Computed values

According to hybrid DFT (HSE06), N-on-O substitutional defect near the amorphous HfO₂/amorphous SiO₂ heterointerface (a-HfO₂ side, 0.7 Å from interface 1, local coordination 1 Hf + 1 Si) (remark: one site in one model; the glass itself may hold the carrier; not converged with the cell's size; this method missed its lab check; includes rebonding) has a vertical charge transition level above the VBM of amorphous HfO₂ (charge +2 → +1) of 2.76 eV, a lattice relaxation energy following the vertical +2 → +1 transition of 1.79 eV and a configuration-coordinate difference ΔQ between the +2 and +1 charge states of 7.8 amu^½ Å.